SiF3CH3(a) → SiF2CH3(a) + F(a) on the Pt(111) facet / harmonic transition-state theory on r2SCAN+rVV10//rev-vdW-DF2 (remark: the same calculation in rev-vdW-DF2 missed its lab check on barriers) / log10 k_f(200 °C) in s⁻¹ 0.2 / log10 k_f(300 °C) in s⁻¹ 2.3 / log10 k_f(400 °C) in s⁻¹ 3.7 / 300 °C reverse rate constant per site at unit coverages, log10(k/s⁻¹) 11.3 / common logarithm of the reaction probability per molecule striking the surface from the gas at 300 °C -9.6
adsorbate-free monoclinic HfO2(-111), band of the rock of CH3 bonded to N (the 2nd highest in wavenumber of 3 such; one mode per cell) at the reacting site after the step SiMe2(NMe2)2 → SiMe2(NMe2)* + NMe2*, 1.3 nm² per periodic cell / rev-vdW-DF2 (remark: such values missed their lab check in r2SCAN+rVV10; the product may have lower forms) / band position (harmonic approximation) 1141 cm^-1
one nitrogen atom introduced into the amorphous Ru70Ta30 structure, mean of per-cell values, equilibrium occupation probability of 0.5 for the minimum-energy site, ideal gaseous N2 / RPBE on rescaled r2SCAN geometries (remark: not checked against measurements; the glass itself settled at a site, which makes this unsure; a most stable site has a host atom moved to another place, and a lower one may have been missed; a learned potential made the glass) / decimal logarithm of the gas-phase pressure in bar at 25 °C -11.8 / decimal logarithm of the gas-phase pressure in bar at 100 °C -7.6 / decimal logarithm of the gas-phase pressure in bar at 400 °C -0.3
SiH3SiHSiH3 adsorbate on delta-Ni2Si(100) indexed with b < a < c, Ni termination, precovered with Cl at 5.7 nm⁻², slab cell with a surface area of 1.05 nm² / RPBE//rev-vdW-DF2 (remark: the same calculation in rev-vdW-DF2 missed its lab check on clean surfaces; a bond is so stretched that an adsorbate may be little more than its pieces; an adsorbed state may be short-lived) / adsorption energy penalty vs. the clean surface (positive = weaker binding) 2.47 eV
BH3* → BH2* + H* step on an Ir(111) slab with 2.5 Me-amd per nm² already adsorbed, 1.61 nm² cell, Me-amd: N,N'-dimethylacetamidinate / optB88-vdW//rev-vdW-DF2 (remark: the same calculation in rev-vdW-DF2 missed its lab check on clean surfaces' barriers; any barrier to entering the layer is left out; no saddle was found on the path; further bonds break past the saddle; the top lies below the separated reactants or products) / peak energy of the proposed reaction pathway with respect to the gaseous reactant -2.37 eV
hydrolytic scission of the Si–N linkage of Si(OSiH3)2(NH2)-NHSiH3, a molecular model of silicon oxynitride, facilitated by NH3 in aqueous medium, 3 additional explicit water molecules, 1 M etchant, associative mechanism / LC-ωPBE-D3(BJ)/SMD//B3LYP-D4 (remark: this method missed its lab check; in ωB97M-V/SMD it lies below a neighboring minimum, so is no barrier from that side) / Gibbs free energy change at 25 °C from the isolated reactants to the third transition state (transfer of hydrogen) 2.9 kJ/mol
yttrium aluminum nitride YAl3N4 in Cm, Nb at the Al position, atomically ordered alloy, substitution at the 2a Wyckoff site, 4 neighbouring N atoms, average site–N distance 1.95 Å / r2SCAN / Nb–N nearest-neighbour bond length for charge +2 1.90 Å / Nb off-site displacement, q = +2 0.15 Å / Nb–N nearest-neighbour bond length for charge +1 2.01 Å / Nb off-site displacement, q = +1 0.24 Å / Nb–N nearest-neighbour bond length for charge 0 2.07 Å / Nb off-site displacement, q = 0 0.27 Å
one rhenium atom on an unsupported 1H-phase MoTe2 monolayer with one tellurium vacancy on the upper side / r2SCAN+rVV10 (remark: not checked against measurements; the top is a crossing of two electronic states; from below, a trap on the path costs more to leave; assumes that the spin changes freely) / ΔE‡ for downward passage through the sheet, relative to the landing site on the upper face 4.56 eV / activation energy for passing through the sheet from below, starting from the landing site 0.10 eV